Computed values

r2SCAN+D3(BJ)+SOC predicts that As substituting for Se (site 1 of 3) in TaSn3S4Se4 (space group Pm) (1 in 8) has a density of states N(E) averaged over approximately EF ± 0.4 eV of 0.155 states/eV per atom.
DFT-PBEsol predicts that a substitutional Ni impurity at the Si site (site 8 of 8) in monoclinic Hf₃W₂Ti₃Si₈ (space group Pm, No. 6) (1 in 16) (remark: doubtful: the cell may not be fully relaxed) has a density of states N(E) averaged over approximately EF ± 0.4 eV of 0.504 states/eV per atom.
HSE06+D3(BJ) gives a substitutional Sb impurity at the Sn site (site 2 of 2) in monoclinic ZrTaSn₂S₈ (space group P2/m, No. 10) (1 in 4) a density of states N(E) averaged over approximately EF ± 0.4 eV of 0.237 states/eV per atom.
DFT (LDA) gives a substitutional Br impurity at the S site in monoclinic HfTaS₂Se₂ (space group C2/m, No. 12) (1 in 12) a density of states N(E) averaged over approximately EF ± 0.4 eV of 0.327 states/eV per atom.
hybrid DFT (HSE06) gives orthorhombic ThIr₂Ge₂ (space group Cmme, No. 67) a density of states N(E) averaged over approximately EF ± 0.4 eV of 0.380 states/eV per atom.
DFT-PBEsol gives a substitutional Cl impurity at the P site in rock-salt InP (space group Fm3̄m, No. 225) (1 in 16) a density of states N(E) averaged over approximately EF ± 0.4 eV of 0.434 states/eV per atom.
DFT (r2SCAN) predicts that cubic Er₃GaO (space group Pm3̄m, No. 221) (remark: doubtful: the average over energy may be far from the value at the Fermi level itself, and can even change the other way) has a density of states N(E) averaged over approximately EF ± 0.4 eV of 1.149 states/eV per atom.
hybrid DFT (HSE06) gives a substitutional Cl impurity at the B site in trigonal La₃Rh₉B₂Sb (space group P3̄m1, No. 164) (1 in 4) a density of states N(E) averaged over approximately EF ± 0.4 eV of 0.398 states/eV per atom.